Computed values

With HSE, we obtain for ordered PdAl₀.₇₅Ga₀.₂₅ (Im3̄m) a theoretical E_g of 0.0 eV.

Calculations on alpha-cristobalite SiO2 (P41212) (+0.5% biaxial strain in the (001) plane) with evGW0@PBEsol yield a theoretical E_g of 9.0 eV. When unstrained SiO2 (amorphous, fused silica) is measured, the band gap is 8.9 eV.

With r2SCAN+rVV10, we obtain for ordered Ge₀.₂₅Si₀.₇₅ (P2/m) (-1.5% biaxial strain parallel to (010)) a theoretical E_g of 0.3 eV.

With TM, we obtain for CaMgAg (I4mm) a theoretical E_g of 0.0 eV.

With GGA-PBEsol, we obtain for Sn₃SeTe₂ (C2/m) a theoretical E_g of 0.0 eV.

Calculations on double perovskite NaLa₂TaO₆ with HSE yield a theoretical E_g of 5.7 eV.

Calculations on monoclinic ScOF (P21/c) with DD-RSH-CAM+SOC yield a theoretical E_g of 8.6 eV.

With DFT-LDA, we obtain for Si₂Ge₃C (Imm2) (+0.5% biaxial strain parallel to (001)) a theoretical E_g of 0.0 eV.

Calculations on TiWAl (P6₃/mmc) with GGA-PBEsol yield a theoretical E_g of 0.0 eV.

Calculations on Hg₃S₂Te (Imm2) with HISS yield a theoretical E_g of 0.2 eV.

Calculations on TaAg₂Cu₃ (P4mm) (at a pressure of 8 GPa) with HSEsol+SOC yield a theoretical E_g of 0.0 eV.

With r²SCAN, we obtain for Ga7Sb5As2 (R3m) (at 4 GPa) a theoretical E_g of 0.0 eV.

Calculations on sodium potassium fluorosilicate (KNaSiF₆) (P312) with GGA-PBEsol yield a theoretical E_g of 7.0 eV.

Calculations on tetradymite-type Bi₂Te₂Se (+3% [11̄00] uniaxial strain, lateral dimensions fixed) with rVV10 yield a theoretical E_g of 0.0 eV. As measured, unstrained Bi2Te2Se (R-3m) has a band gap of 0.29 eV (maximum of Bi2Te3-Bi2Se3 alloy series, near this composition).

With B3PW91, we obtain for SnSi₅ (P3m1) (+3% (0001) biaxial strain, out-of-plane dimension fixed) a theoretical E_g of 1.2 eV.

With GLLB-SC, we obtain for Rh2O3(II)-type diindium trioxide (+3% biaxial strain parallel to (010)) a theoretical E_g of 2.4 eV. In the lab, unstrained In2O3 (Ia-3) shows a band gap of 2.61 eV (indirect).